Computed values

At the optB88-vdW on rev-vdW-DF2 geometries level, an ordered monolayer of the alcohol C18H38O (R-OH → RO* + ½ H2, R = octadecyl) on bare Ru(0001) substrate (1-molecule cell, 3.97 molecules/nm²) (remark: this kind of calculation missed its lab check; such changes were mostly too negative; noisy by about 0.05 eV) shows an overlayer-induced change in work function ΔW of -1.91 eV. According to a collision-limit estimate on CCSD(T)//PBE0-D3(BJ), the gas-phase reaction Ge(GeH3)Cl3 → GeCl3 + GeH3 (remark: not checked against measurements) has a log₁₀ of the upper-bound high-pressure-limit rate coefficient in s⁻¹ at 200 °C of -13.3, a log₁₀ of the upper-bound high-pressure-limit rate coefficient in s⁻¹ at 300 °C of -7.8 and a log₁₀ of the upper-bound high-pressure-limit rate coefficient in s⁻¹ at 400 °C of -3.9. According to DD-PBE0, an interstitial O2 molecule in amorphous Ga-Zn oxide (Ga:Zn = 1:2) (at a site beside a void where it rests at charge 0 as a triplet O2 molecule, with O bonded to no metal, and O bonded to no metal, Fermi level at the conduction band minimum, against O2 gas) (remark: a learned potential made the glass; not checked against measurements, and a related check on crystals missed; without dispersion; one site in one model) has a charged-state formation energy (q = 0) of 0.30 eV. According to transition-state theory on r²SCAN+rVV10, the reaction O-H* + Hf(MeCp)2Me2 → O-Hf(MeCp)2Me* + CH4 (Hf(MeCp)2Me2 = dimethylbis(methylcyclopentadienyl)hafnium) on amorphous TiO2 with 4.1 OH/nm² (1.46 nm² slab cell, gas phase at 10 Pa) (remark: this method missed its lab check on sticking probabilities; one patch of a glass that a learned potential made) has an Arrhenius activation energy Ea with the adsorbed state as initial state, T = 250 °C of 0.24 eV, a lg(A/s⁻¹) for the forward reaction of the adsorbed reactant, T = 250 °C of 11.8, a log10(k/s⁻¹) from the adsorbed state at 250 °C of 9.5, a log10 of the backward rate constant (s⁻¹) at 250 °C of -10.4 and a log10 γ (γ = reaction probability per collision) at 250 °C of 0.0. According to r²SCAN-D4//ωB97X-D3(BJ), the gas-phase dissociative electron attachment e⁻ + InCl2(StBu) → InCl2⁻ + StBu (remark: not checked against measurements) has a thermochemical threshold Eth(0 K) of -0.42 eV. At the r²SCAN on HSE06 geometries level, the Zn_Si–Zn_Si pair in diamond cubic Si (charge +1, spin 1/2, about C2h symmetry, nucleus: Zn with 3 Si at 2.37 to 2.41 Å and 1 Zn at 2.77 Å, part of the defect, 2.37 Å from the atom with the most spin, mean of 2 alike) (remark: probably depends on the cell's size; sensitive to the k-mesh; the isotropic part lacks core polarization) shows a ⁶⁷Zn Fermi contact parameter a of -10.8 MHz and a ⁶⁷Zn anisotropic hyperfine constant b (A∥ = a + 2b) of 4.57 MHz. According to transition-state theory on rev-vdW-DF2//r²SCAN+rVV10, the reaction Hf(NEtMe)4 → HfC12H32N4(H)* (in which the surface's O-H bond parts, with what it took from the surface in brackets; Hf(NEtMe)4 = tetrakis(ethylmethylamido)hafnium) at a full inhibitor layer of aniline (bound by aniline + OH* → C6H6N* + H2O; 4.2 per nm²) on amorphous HfO2 with 6.7 OH/nm² (1.19 nm² slab cell, gas phase at 10 Pa) (remark: not checked against measurements; a surface atom is drawn up, over an unknown barrier; an unconfirmed saddle; crowded by its periodic images; one patch of a glass that a learned potential made; with estimated vibrations) has a log10(k/s⁻¹) from the adsorbed state at 250 °C of -9.5. According to LAK on r²SCAN geometries, a Zn atom (bonded to 4 O; 2.92 Å from the defect) at an O vacancy (charge 0; the missing O was bonded to 1 In, 1 Ga and 2 Zn; nearest metals Ga at 1.7 Å, In at 1.8 Å, Zn at 1.9 Å, Zn at 2.8 Å and Zn at 2.9 Å) in amorphous In-Ga-Zn oxide (In:Ga:Zn = 5:1:6) (remark: such values missed their lab check; a learned potential made the glass) has a C_Q(⁶⁷Zn) of 22.9 MHz. According to PW6B95-D3(BJ)//ωB97X-D3(BJ), the pre-reactive complex for the protonolysis reaction MoO2Cl2 + N2H4 → MoO2(NH2NH)Cl + HCl in the gas phase (spin-zero state) (remark: not checked against measurements) has a H − H(separated reactants) at 298 K of -78.6 kJ/mol. At the LAK on r²SCAN geometries level, a Zn atom (bonded to 4 O; 3.28 Å from the defect) at an O vacancy holding one H (charge -1; as H on metal; the missing O was bonded to 2 Ga and 2 Zn; nearest metals Ga at 1.3 Å, Zn at 1.8 Å, Zn at 2.0 Å, Zn at 3.1 Å and Ga at 3.6 Å) in non-crystalline In–Ga–Zn oxide with [In]:[Ga]:[Zn] = 1:3:6 (remark: such values missed their lab check; a learned potential made the glass; metals trap two of the electrons, and in HSE06 such forms are almost never as stable as charge +1; includes a lasting rearrangement of the glass) shows a C_Q(⁶⁷Zn) of 10.2 MHz. According to CCSD(T)//ωB97X-D3(BJ), the gas-phase dissociation In(NMe2)2 → In(NMe2) + NMe2 (remark: not checked against measurements) has a 0 K bond dissociation energy of 0.64 eV. At the ωB97M-V//ωB97X-D3(BJ) level, gaseous MoCl4I (name: tetrachloroiodomolybdenum) shows a Mo 4d AO contribution to the excess-electron MO (optimized anion) of 60 %, a Cl 3p AO contribution to the excess-electron MO (optimized anion) of 21 %, an I 5p AO contribution to the excess-electron MO (optimized anion) of 16 % and a √⟨r²⟩ of the excess-electron orbital at the anion's equilibrium structure of 1.9 angstrom. According to DFT-PBEsol, the layered Ruddlesden-Popper perovskite Ca2SnO4 (stress-free, space group Pbca, the ideal Ruddlesden-Popper cell's axes a ≤ b, single domain at 0 K and fixed strain) has a lowest principal static dielectric constant of 12.0, an intermediate principal value of the static permittivity tensor of 13.6 and a largest principal component of the total (electronic + ionic) static dielectric tensor of 14.4. According to RPBE//rev-vdW-DF2, the BCl3/Ir(111) adsorption system (remark: the same calculation in rev-vdW-DF2 missed its lab check) has an E_ads (negative if bound) of 0.02 eV and a formation energy relative to HCl(g), BH3(g) and H2(g) of -2.11 eV. According to scalar-relativistic Hartree-Fock, an isolated pair of neutral B and Sb atoms (lowest electronic state found, relative to the separate atoms) (remark: not checked against measurements) has a potential energy of interaction with the atoms 0.125 Å apart of 11580.5 eV, a potential energy of interaction with the atoms 0.15 Å apart of 8446.2 eV, a potential energy of interaction with the atoms 0.2 Å apart of 4972.2 eV, a potential energy of interaction with the atoms 0.25 Å apart of 3123.7 eV, a potential energy of interaction with the atoms 0.3 Å apart of 2055.4 eV and a potential energy of interaction with the atoms 0.35 Å apart of 1417.7 eV. According to DFT-r2SCAN, Nd-doped wurtzite AlN with Nd on 33.3% of cation sites (unstressed, disorder represented by a single Al32Nd16N48 quasirandom cell) (remark: the same calculation in r2SCAN+rVV10 missed its lab check) has a thickness-extensional coupling factor squared, k_t² of 5.8 %. At the PBE0-D3(BJ)/SMD//B3LYP-D4 level, the aqueous cleavage of the Si-O bond of SiF2-O in the ring SiF2O(SiH2O)4 (a cluster model of SiO2) by H3PO4 (1 M etchant, 3 more waters treated explicitly, associative channel) (remark: this method missed its lab check; in ωB97M-V/SMD it lies below a neighboring minimum, so is no barrier from that side) shows a ΔG‡(TS2, H transfer) measured from the separated reactants at 25 °C of 37.2 kJ/mol. According to DFT-r2SCAN, an O atom (bonded to 1 In, 1 Ga and 1 Zn; 3.16 Å from the defect) at interstitial H (charge +1; as a hydroxyl; nearest metals Ga at 2.4 Å, Ga at 2.7 Å, Zn at 2.7 Å, Ga at 2.8 Å and Ga at 3.2 Å) in amorphous InGaZnO4 (remark: such values missed their lab check; a learned potential made the glass; includes a lasting rearrangement of the glass) has an oxygen-17 quadrupolar coupling C_Q of 5.22 MHz and a quadrupolar asymmetry parameter ηQ of 0.67. At the harmonic transition-state theory on optB88-vdW//rev-vdW-DF2 level, MoO(NH2)Cl* → MoO(NH2)* + Cl* on the Mo/N-terminated β-Mo2N(001) surface (remark: the same calculation in rev-vdW-DF2 missed its lab check on barriers) shows a log10(k1/s⁻¹), forward step, T = 200 °C of 12.4, a log10(k1/s⁻¹), forward step, T = 300 °C of 12.5, a log10(k1/s⁻¹), forward step, T = 400 °C of 12.5 and a log10 of the reverse rate constant in s⁻¹ at 300 °C, per site at unit coverages of 10.0. At the DFT-HSE06 level, the N_O–H_i pair in monoclinic ZrO2 (ground-state structure at each charge state q) (remark: not checked against measurements) shows a formation energy relative to the unstrained crystal at -1.5% hydrostatic volume strain, charge +2, Fermi energy at the valence band edge of 57 meV, a formation energy relative to the unstrained crystal at +1.5% hydrostatic volume strain, charge +2, Fermi energy at the valence band edge of -78 meV, a change in defect formation energy at -2% biaxial strain in the (001) plane for charge state +2, with the Fermi level at the VBM of -58 meV, a change in defect formation energy at +2% biaxial strain in the (001) plane for charge state +2, with the Fermi level at the VBM of -76 meV, a ΔEf (q = +2, EF = E_VBM) at -1% strain under uniaxial stress along [100] of -23 meV and a ΔEf (q = +2, EF = E_VBM) at +1% strain under uniaxial stress along [100] of 22 meV. According to r²SCAN+rVV10, Sr-doped, O-deficient tetragonal ZrO2 (P42/nmc) with Sr on 3.12% of cation sites and compensating vacancies on 1.56% of O sites (lattice-matched to the polar phase's (001) plane under +1% biaxial strain, own minimum-energy orientation, cation disorder from a single Zr31SrO63 SQS) (remark: this method missed its lab check; the tetragonal cell is distorted, and is tetragonal only on average; linear only in small fields; functionals disagree widely) has a mean static dielectric constant at fixed strain of 63.7, an out-of-plane static permittivity at fixed strain, fourfold axis in plane of 51.0, an ε_min^S (static, smallest principal value) of 19.9, an ε2^S (static, ε1^S ≤ ε2^S ≤ ε3^S, principal values) of 48.7 and an ε_max^S (static, largest principal value) of 122.5. At the RPBE level, C54 TiGe2 in Fddd, No. 70 (axes labelled so that c > b > a) (remark: not checked against measurements) shows a specific Sharvin conductance, (111) plane of 0.530 ×10¹⁵ S/m² and a ⟨G/A⟩ in the ballistic limit, averaged over all plane normals of 0.518 ×10¹⁵ S/m². At the TASK level, a Si dangling bond (backed by three Si, a centre of the Pb family) near the interface of SiO2 on Si(001) under 1.5% biaxial compression (0.9 Å into the Si from interface 1) (remark: one site in one model; the same calculation in HSE06 failed its lab check) shows an effective Hubbard correlation energy U of the defect at charge 0 of 0.80 eV. At the DFT-HSE06 level, the B_Al–V_Al pair in wurtzite AlN in P63mc, No. 186 (charge -2, spin 1/2, about C1 symmetry, nucleus: Al with 4 N at 1.87 to 1.92 Å, 4.29 Å from the atom with the most spin) (remark: the isotropic part lacks core polarization) shows an isotropic ²⁷Al HFCC of 15.3 MHz and an axial part b of the aluminum-27 hyperfine interaction (A∥ = A_iso + 2b) of 2.52 MHz.